Calculations on the (100) face of tetragonal Hg2Zn3Te5 in I-4m2 (t_film = 8.8 Å) with DFT (PBEsol) yield a conduction band minimum below the vacuum level of 4.02 eV.
With DFT (PBEsol), we obtain for the (100) face of orthorhombic MgZnO2 in Pna21 (t_film = 5.7 Å) a conduction band minimum below the vacuum level of 3.52 eV.
With r2SCAN+D3(BJ), we obtain for the (010) face of orthorhombic YNbN2O in Pmc21 (t_film = 6.2 Å) a conduction band minimum below the vacuum level of 3.73 eV.
With DFT-LDA, we obtain for a 2D sheet of orthorhombic ZrSSe in Pmn21 (number of layers: 2) a conduction band minimum below the vacuum level of 5.46 eV.
With HSE06+D3(BJ), we obtain for a sheet of HfZrVS6 in P312 (1 layer) (remark: doubtful) a conduction band minimum below the vacuum level of 5.96 eV.
Calculations on the (010) surface of In2Al2AsSb3 in P1 (11.0 Å film) with optPBE-vdW yield a conduction band minimum below the vacuum level of 4.23 eV.
With DFT (PBEsol), we obtain for the (010) face of monoclinic K2Li2HfSe4 in C2/m (t_film = 4.0 Å) a conduction band minimum below the vacuum level of 2.20 eV.
Calculations on the (110) surface of MgZnS2 in Pmn21 (10.1 Å film) with WC yield a conduction band minimum below the vacuum level of 3.46 eV.